DFT results

We ran DD-PBE0 on HSE06 geometries on Osᵢ in diamond cubic Si [Fd-3m] (charge +1, spin 1/2, about D2d symmetry, nucleus: Si with 4 Si at 2.35 to 2.36 Å, 4.5 Å from the atom with the most spin, mean of 8 alike) (remark: sensitive to the k-mesh; the isotropic part lacks core polarization) and found that its A_iso(²⁹Si) is -4.61 MHz and its anisotropic ²⁹Si hyperfine constant b (A∥ = a + 2b) is -0.41 MHz.
We ran r²SCAN on HSE06 geometries on Siᵢ in 3C-SiC (3C polytype, charge +1, spin 1/2, about Cs symmetry, nucleus: Si with 4 C at 1.80 to 1.93 Å and 1 Si at 2.32 Å, 2.32 Å from the atom with the most spin) (remark: this charge is never the stable one; the state is in doubt; the isotropic part lacks core polarization) and found that its A_iso(²⁹Si) is -39.5 MHz and its anisotropic ²⁹Si hyperfine constant b (A∥ = a + 2b) is -0.51 MHz.
When B on Si's site next to a vacancy of Si in zinc-blende SiGe [F-43m] (an ordered alloy, charge 0, spin 1/2, about Cs symmetry, nucleus: Si with 4 Ge at 2.39 to 2.44 Å, 5.91 Å from the atom with the most spin, mean of 2 alike) is calculated with r²SCAN on HSE06 geometries (remark: the isotropic part lacks core polarization), the A_iso(²⁹Si) is -19.5 MHz and the anisotropic ²⁹Si hyperfine constant b (A∥ = a + 2b) is -4.36 MHz.
We ran HSE06 hybrid DFT on Siᵢ in low quartz (SiO₂) (charge +3, spin 1/2, about C1 symmetry, nucleus: Si with 4 O at 1.58 to 1.79 Å, part of the defect, 3.64 Å from the atom with the most spin) (remark: this charge is never the stable one; the isotropic part lacks core polarization) and found that its A_iso(²⁹Si) is -8.74 MHz and its anisotropic ²⁹Si hyperfine constant b (A∥ = a + 2b) is -1.16 MHz.
When the B_Si–P_Si complex in beta-Si₃N₄ [P6₃/m] (charge +1, spin 1/2, about C1 symmetry, nucleus: Si with 4 N at 1.71 to 1.82 Å, 1.82 Å from the atom with the most spin) is calculated with r²SCAN on HSE06 geometries (remark: the isotropic part lacks core polarization), the A_iso(²⁹Si) is 24.4 MHz and the anisotropic ²⁹Si hyperfine constant b (A∥ = a + 2b) is 0.31 MHz.
We ran r²SCAN on HSE06 geometries on the P_Si–Hᵢ complex in orthorhombic Si₂N₂O [Cmc2₁] (charge +1, spin 1/2, about C1 symmetry, nucleus: Si with 1 O at 1.62 Å and 3 N at 1.72 to 1.74 Å, 2.82 Å from the atom with the most spin) (remark: this charge is never the stable one; the isotropic part lacks core polarization) and found that its A_iso(²⁹Si) is -1.82 MHz and its anisotropic ²⁹Si hyperfine constant b (A∥ = a + 2b) is -0.58 MHz.